monoclinic Ni2Sb3Te [No. 6] was studied in the Boltzmann equation for a metal (on r²SCAN's electron-phonon coupling, with PBEsol's spin-orbit correction), where its mean free path of electrons at 300 K in r2SCAN, with any correction for spin-orbit coupling equals 12.0 nm, its phonon-limited resistivity at 300 K equals 15.35 μΩ cm, its resistivity at 300 K of a square wire 8 nm wide in r2SCAN, with any correction for spin-orbit coupling equals 27.3 μΩ cm, its Drude lifetime of the electrons at 300 K in r2SCAN, with any correction for spin-orbit coupling equals 17.8 fs, its ratio of the highest to the lowest resistivity by direction in r2SCAN, with any correction for spin-orbit coupling equals 1.29 and its phonon-limited resistivity at 300 K along the best direction in r2SCAN, with any correction for spin-orbit coupling equals 13.99 μΩ cm.
Within the Boltzmann equation for a metal (on r²SCAN's electron-phonon coupling, with PBEsol's spin-orbit correction), Y2HfN3 [P-3m1] is found to have a mean free path of electrons at 300 K in r2SCAN, with any correction for spin-orbit coupling of 10.7 nm, a phonon-limited resistivity at 300 K in r2SCAN, with any correction for spin-orbit coupling of 15.70 μΩ cm, a resistivity at 300 K of a square wire 8 nm wide in r2SCAN, with any correction for spin-orbit coupling of 33.0 μΩ cm, a Drude lifetime of the electrons at 300 K in r2SCAN, with any correction for spin-orbit coupling of 11.6 fs, a ratio of the highest to the lowest resistivity by direction in r2SCAN, with any correction for spin-orbit coupling of 1.28 and a phonon-limited resistivity at 300 K along the best direction in r2SCAN, with any correction for spin-orbit coupling of 14.56 μΩ cm.
Within phonons alone in r²SCAN, at 300 K, orthorhombic nickel monoboride [No. 63] is found to have a mean free path of electrons at 300 K in r2SCAN, with any correction for spin-orbit coupling of 12.2 nm and a phonon-limited resistivity at 300 K in r2SCAN, with any correction for spin-orbit coupling of 9.63 μΩ cm.
Within the Boltzmann equation for a metal (on r²SCAN's electron-phonon coupling, with PBEsol's spin-orbit correction), orthorhombic C2CoTh [No. 38] is found to have a mean free path of electrons at 300 K in r2SCAN, with any correction for spin-orbit coupling of 2.8 nm, a phonon-limited resistivity at 300 K of 78.57 μΩ cm, a resistivity at 300 K of a square wire 8 nm wide in r2SCAN, with any correction for spin-orbit coupling of 84.5 μΩ cm, a Drude lifetime of the electrons at 300 K in r2SCAN, with any correction for spin-orbit coupling of 6.9 fs, a ratio of the highest to the lowest resistivity by direction in r2SCAN, with any correction for spin-orbit coupling of 1.47 and a phonon-limited resistivity at 300 K along the best direction in r2SCAN, with any correction for spin-orbit coupling of 66.88 μΩ cm.